| formula | space group | system | functional | P LVM energy (lowest of 3 modes, fixed host) [meV] | second-lowest of the three local vibrational mode energies of P (host atoms fixed) [meV] | energy of the highest of the three local vibrational modes of P in a frozen host lattice [meV] |
|---|---|---|---|---|---|---|
| WC | P-6m2 | P trapped at a vacancy of C, P next to 6 W and 8 C | DFT (r2SCAN) | 62 | 62 | 67 |
| tetragonal MoSi2 | I4/mmm | interstitial P atom (P_i), most stable site, P next to 4 Si and 4 Mo | DFT (r2SCAN) | 42 | 55 | 55 |